First-principles data

PET-OMAD-S (machine-learned potential) gives a neutral tin monovacancy (VSn) (site 2 of 3) in Ag3CuLa2Sn4 [P-4m2] (30-atom supercell, referenced to the pure elements) a formation enthalpy of 0.98 eV.
SOGGA11 predicts that a neutral aluminum monovacancy (VAl) in Al2Co2Cu [R-3m] (35-atom supercell, referenced to the pure elements) (remark: doubtful: it includes the strain energy of another functional's geometry) has a formation enthalpy of 0.46 eV.